DFT results

ZrCoCu$_{2}$ (1 0 0) surface in I4/mmm, 3.6 Å thick film by r2SCAN meta-GGA → average DOS within approximately ±0.2 eV of the Fermi level 0.995 states/eV per atom
Ni$_{3}$Si$_{4}$ in R-3m by DFT-LDA → average DOS within approximately ±0.2 eV of the Fermi level 0.311 states/eV per atom
SrPtIn$_{4}$ (1 1 0) surface in Cmcm, 8.8 Å thick film by HSE06 hybrid DFT (remark: doubtful) → average DOS within approximately ±0.2 eV of the Fermi level 0.456 states/eV per atom
Y$_{8}$FeGa$_{2}$ (1 1 0) surface in C2/m, 14.3 Å thick film by HSE06 hybrid DFT → average DOS within approximately ±0.2 eV of the Fermi level 0.757 states/eV per atom
CaYPt$_{2}$ (1 1 0) surface in P4/mmm, 7.3 Å thick film by MS-PBEl (remark: doubtful) → average DOS within approximately ±0.2 eV of the Fermi level 0.565 states/eV per atom
ordered MoSe$_{1.5}$Te$_{0.5}$ in Pm, 2D form, 2-layer by r2SCAN+D3(BJ) → average DOS within approximately ±0.2 eV of the Fermi level 0.148 states/eV per atom
CrRh2, (10-10) film, about 12 Å thick, with Ru for the outermost Rh by GGA-PBEsol → average DOS within approximately ±0.2 eV of the Fermi level 1.171 states/eV per atom, spin polarization ratio near the Fermi energy 5.90 %, max. atomic spin moment m$_{s}$ 2.228 Bohr magnetons
CoPt$_{3}$ (1 0 0) surface in I4/mmm, 7.6 Å thick film by r2SCAN+rVV10 → average DOS within approximately ±0.2 eV of the Fermi level 0.915 states/eV per atom, spin polarization ratio near the Fermi energy -34.71 %, max. atomic spin moment m$_{s}$ 2.319 Bohr magnetons
ZrNi$_{4}$P$_{2}$ (0 0 1) surface in P4$_{2}$/mnm, 3.5 Å thick film by DFT-LDA → average DOS within approximately ±0.2 eV of the Fermi level 0.883 states/eV per atom
Y3NiCu2Al3 in P-62m, (10-10) surface, 12.0 Å film by GGA-PBEsol → average DOS within approximately ±0.2 eV of the Fermi level 0.891 states/eV per atom
ZrCoSi (0 1 0) surface in P2$_{1}$/m, 7.5 Å thick film by DFT-LDA → average DOS within approximately ±0.2 eV of the Fermi level 0.836 states/eV per atom
CoCu$_{3}$Al$_{6}$ in P3m1 by HISS → average DOS within approximately ±0.2 eV of the Fermi level 0.137 states/eV per atom
La$_{2}$IrPd (1 1 0) surface in Fm-3m, 7.6 Å thick film by SOGGA (remark: doubtful) → average DOS within approximately ±0.2 eV of the Fermi level 0.617 states/eV per atom
Mg$_{2}$NbPd$_{3}$ (1 1 0) surface in P4/mmm, 6.2 Å thick film by SG4 → average DOS within approximately ±0.2 eV of the Fermi level 0.574 states/eV per atom
aluminum (1 1 0) surface in I4/mmm, 16.0 Å thick film by r2SCAN meta-GGA (remark: doubtful) → average DOS within approximately ±0.2 eV of the Fermi level 0.373 states/eV per atom
Ir$_{3}$Ni in I4/mmm by DFT-LDA → average DOS within approximately ±0.2 eV of the Fermi level 1.277 states/eV per atom, Fermi-surface average of v$_{F}$ 3.624 10⁵ m/s
Sc$_{2}$Ag$_{2}$Al (1 1 0) surface in Cmmm, 4.2 Å thick film by r2SCAN meta-GGA → average DOS within approximately ±0.2 eV of the Fermi level 0.856 states/eV per atom
MnFe$_{7}$ (1 0 0) surface in Cmmm, 6.9 Å thick film by HSE12s → average DOS within approximately ±0.2 eV of the Fermi level 0.264 states/eV per atom, spin polarization ratio near the Fermi energy -10.26 %, max. atomic spin moment m$_{s}$ 4.241 Bohr magnetons
NbW$_{4}$S$_{10}$ in Cm, 2D form, 1L by rVV10 → average DOS within approximately ±0.2 eV of the Fermi level 0.276 states/eV per atom
Pd$_{2}$AgCu$_{3}$ in P4/mmm by HSE06 hybrid DFT → average DOS within approximately ±0.2 eV of the Fermi level 0.168 states/eV per atom
Hf5CoZn4 in P4/mmm, (110) surface, 4.6 Å film by GGA-PBEsol → average DOS within approximately ±0.2 eV of the Fermi level 1.097 states/eV per atom
tellurium in Pm-3m by HSE06 hybrid DFT → average DOS within approximately ±0.2 eV of the Fermi level 0.533 states/eV per atom, Fermi-surface average of v$_{F}$ 16.79 10⁵ m/s
Rh$_{2}$Ni$_{3}$ (0 0 1) surface in Immm, 19.2 Å thick film by r2SCAN+rVV10 → average DOS within approximately ±0.2 eV of the Fermi level 0.940 states/eV per atom, spin polarization ratio near the Fermi energy -60.69 %, max. atomic spin moment m$_{s}$ 1.145 Bohr magnetons
ScZr4In in Cmmm, (010) surface, 21.2 Å film by DFT-LDA → average DOS within approximately ±0.2 eV of the Fermi level 1.410 states/eV per atom